Q: What does r²SCAN give for Ge3Pd4Si in Pm?
A: The mean Bader charge (Pd) is -0.43 e, the mean Bader charge (Ge) is 0.35 e and the mean Bader charge (Si) is 0.64 e.